Calculated properties

With PBEsol on HSE06 geometries, we obtain for the Ti_Zr–Si_Zr center in monoclinic ZrO2 (q = -1, S = 1/2, approximately C1 symmetry) a total oxygen spin population of 0.11 electrons, a total silicon spin population of 0.00 electrons, a total titanium spin population of 0.79 electrons and a total zirconium spin population of 0.09 electrons.